{"formula": "CdHgTe2", "sg": "R3m", "xc": "PBE+D3+SOC", "formation energy [eV/atom]": -0.2}
{"formula": "orthorhombic Ni2CuIn", "sg": "No. 38", "xc": "LAK", "remark": "doubtful: it includes the strain energy of another functional's geometry", "formation energy [eV/atom]": 0.0}
{"formula": "tetragonal WSO6", "sg": "No. 99", "xc": "PBE", "formation energy [eV/atom]": -1.3}
{"formula": "cubic Mo2Ni", "sg": "No. 225", "xc": "PBEsol", "formation energy [eV/atom]": 0.7}